First-principles data

We ran DFT (r2SCAN) on dipotassium ditelluride (KTe) in Pbam (biaxially strained by -2.4% in the (001) plane, cell otherwise fixed) and found that its calculated smallest valence-to-conduction band gap at the same k-point is 1.238 eV.
We ran HSE03+SOC on F4 In1 La1 in C2/c and found that its calculated smallest valence-to-conduction band gap at the same k-point is 3.820 eV and its harmonic average of the effective mass of holes over crystal directions is 1.673 m_0.
We ran HSEsol on calcium peroxide (CaO2) in Cmcm (+3% biaxial strain parallel to (001)) and found that its calculated smallest valence-to-conduction band gap at the same k-point is 4.761 eV.
We ran hybrid DFT (HSE06) on Al5PSb4 in R3m and found that its calculated smallest valence-to-conduction band gap at the same k-point is 0.940 eV and its harmonic average of the effective mass of holes over crystal directions is 0.226 m_0.
We ran SOGGA11-X on aluminum monoselenide (AlSe) in R3m and found that its calculated smallest valence-to-conduction band gap at the same k-point is 4.710 eV.
When zinc cyanamide (ZnCN2) in I-42d is calculated with hybrid DFT (HSE06), the calculated smallest valence-to-conduction band gap at the same k-point is 5.297 eV.
We ran DFT (PBEsol) on B2 Ga1 N2 P1 in I-4m2 (-0.5% biaxial strain parallel to (110)) and found that its calculated smallest valence-to-conduction band gap at the same k-point is 0.787 eV.
When cubic perovskite MgTlF3 (at 4 gigapascals) is calculated with hybrid DFT (HSE06), the calculated smallest valence-to-conduction band gap at the same k-point is 5.326 eV.
We ran B3LYP on GaAlN2 in R3m (+2% biaxial strain in the (0001) plane, other dimensions held) and found that its calculated smallest valence-to-conduction band gap at the same k-point is 4.199 eV.
When HfSn2GeO8 in Cmm2 is calculated with SCAN, the calculated smallest valence-to-conduction band gap at the same k-point is 2.453 eV.
When ordered In0.5Al0.5N in R-3m (biaxially strained by +1.6% in the (11-20) plane, cell otherwise fixed) is calculated with GLLB-SC, the calculated smallest valence-to-conduction band gap at the same k-point is 3.116 eV. Experimentally, In0.5Al0.5N (alloy, wurtzite, P63mc) has an optical gap of 2.56 eV (film, sputtered on sapphire, degenerate n-type 10^20-10^21 cm-3, Burstein-Moss shifted).
We ran rev-vdW-DF2 on Cl2 Pt1 S2 in C2/m and found that its calculated smallest valence-to-conduction band gap at the same k-point is 0.883 eV.
We ran hybrid DFT (HSE06) on Zn2CdHgS3Se in Amm2 (+0.75% biaxial strain in the (100) plane) and found that its calculated smallest valence-to-conduction band gap at the same k-point is 1.493 eV, its strain-induced change in total energy is 0.920 meV/atom and its mean in-plane stress σ∥ (positive = tensile) is 0.833 GPa.
When rocksalt calcium oxide in Fm-3m (+3% strain along [110], no Poisson relaxation) is calculated with DFT (r2SCAN), the calculated smallest valence-to-conduction band gap at the same k-point is 4.489 eV. When unstrained CaO (NaCl type, Fm-3m) is measured, the smallest direct gap is 6.88 eV (single crystal, 2 K, direct gap at X point).
We ran r2SCANh+SOC on ordered Cd0.8Zn0.2Te in R3m and found that its calculated smallest valence-to-conduction band gap at the same k-point is 1.387 eV. Experimentally, Cd0.8Zn0.2Te (alloy, F-43m) has an optical gap of 1.57 eV (300 K, transmission cut-on energy, optical transmission).
When As1 F1 O1 in Pna2_1 (+3% strain along [001], no Poisson relaxation) is calculated with r2SCAN50, the calculated smallest valence-to-conduction band gap at the same k-point is 8.513 eV.